* trigonal Sc2Sn3N4 [P-3m1]: r2SCAN+rVV10 average volume per atom 15.7 Å³/atom
* orthorhombic CaB2C2 [Cmce]: r2SCAN+rVV10 total magnetic moment per atom 0.00 μ_B/atom